NbRuPdPt (Pmmm) | DFT-r2SCAN | rigidity modulus: 132 GPa | elastic modulus (E): 338 GPa | Poisson's ratio: 0.29 | volumetric mass density: 13.7 g/cm^3 | bulk modulus (K): 263 GPa | Ranganathan–Ostoja-Starzewski anisotropy index: 0.33
YSc₂Pd₄Ga (R3̄m) | DFT-r2SCAN | principal EFG component V_zz at the Y site: -1.28 ×10²¹ V/m² | asymmetry parameter of the electric field gradient at Y: 0.00 | principal EFG component V_zz at the Sc site: 3.70 ×10²¹ V/m² | asymmetry parameter of the electric field gradient at Sc: 0.00 | Sc quadrupolar coupling constant C_Q (absolute value): 19.7 MHz | highest ν_NQR(Sc): 4.21 MHz
HfRhAl₂ (Cmcm) | DFT-r2SCAN | calculated E_g (with SOC): 0.00 eV
TiGeSi (Fdd2) | DFT-r2SCAN | volume: 14.9 A^3/atom
CoZr6Cl15 (Im-3m) | DFT-r2SCAN | B/G: 1.56 | v_l: 4.18 km s⁻¹ | transverse acoustic velocity: 2.46 km s⁻¹ | mean sound speed: 2.72 km s⁻¹ | θ_D: 279 K | minimum lattice thermal conductivity κ_min: 0.60 W/m-K
K3Ag3Nb2S8 (C2/c) | r2SCAN+rVV10 | formation energy: -1.01 eV per atom
CsKVS₃ (C2/m) | r2SCAN+rVV10 shifted to the HSE06 gap | calculated absorption onset energy minus bandgap: 0.15 eV | direct-transition absorption onset at α = 10 × 10⁴ cm⁻¹: 3.57 eV | α_dir(589 nm): 0.00 per μm | η_max of an ideal 0.5 μm thick solar cell (direct transitions only): 14.3 %
CsRbS (P4/nmm) | r2SCAN+rVV10 shifted to the HSE06 gap | direct-transition absorption onset at α = 1 × 10⁴ cm⁻¹: 3.51 eV | calculated absorption onset energy minus bandgap: 0.55 eV | direct-transition absorption onset at α = 10 × 10⁴ cm⁻¹: 3.83 eV | α_dir(589 nm): 0.00 per μm | η_max of an ideal 0.5 μm thick solar cell (direct transitions only): 1.1 %